Computed values

H/Si(001)-(2×1) with ε∥ = −1.5%, reaction GeH4(g) + H* → GeH3* + H2(g) (exchange with a surface group; the molecule's Ge atom gives one of its own H atoms to the leaving group, and takes the surface's) at a surface Si atom, lateral cell area of 2.29 nm² by ωB97M-V//r2SCAN+rVV10 (remark: not checked against measurements; a lower path may exist) => forward reaction barrier from the adsorbed state 2.27 eV, transition-state energy relative to the separated reactants 2.03 eV, reverse activation barrier measured from the adsorbed final state 2.31 eV, overall activation energy, largest rise from any state to a later one, with desorption included 2.27 eV
methylated amorphous SiO2 (a model of SiOCH), with 2.8 Si-CH3 and 1.4 OH per nm², reaction O-H* + WF6 → O-WF5* + HF, 1.45 nm² cell by HSE06-D3(BJ)//r2SCAN+rVV10 (remark: r2SCAN+rVV10 missed its lab check on barriers; one patch of a glass that a learned potential made; the slab may have a lower form) => transition-state energy relative to the adsorbed state 1.00 eV, transition-state energy relative to the separated reactants 0.43 eV
otherwise saturated H/Si(001)-(2×1) surface, reaction F* + H* → HF(g) (recombinative desorption) at the two atoms of one dimer (Si-F and Ge-H), lateral cell size 2.36 nm² by RPBE//r2SCAN+rVV10 (remark: r2SCAN+rVV10 missed its lab check on barriers) => Ea 2.34 eV, E(TS) − E(adsorbed products) 0.11 eV, overall activation energy (maximum energy increase from any state to any later state, including desorption) 2.34 eV